Computed values

formula & case & method & remark & ΔE$_{FS}$ vs. neutral site + H$_2$(g) [eV] \\
\hline
oxygen vacancy near the interface between amorphous Al$_2$O$_3$ and ZnO(11-20) & 1.7 Å into the amorphous Al2O3 from interface 1, total charge 0, reaction: the O vacancy + H2 → 2 H on its cations & RPBE & one path at one site in one model; the products have a lower arrangement; not checked against measurements & 0.42 \\
intact Ge–O bond near the interface between HfO$_2$ and Ge(001) & 0.0 Å into the Ge from interface 1, the upper (001) face of Ge against HfO2, total charge 0, reaction: Ge-O + H2 → Ge-H + H-O & HISS & one path at one site in one model; the bonds that change differ from those named; an end point may not be fully relaxed; the path dips below its end; not checked against measurements & 0.24 \\